Cu2MoSe4 in #111, free-standing 2D crystal, 1 ML; DFT (LDA); cleavage energy: 0.3 J/m²
HfZrS2Se2 in #8, free-standing 2D crystal, 1 ML; rVV10; cleavage energy: 0.4 J/m²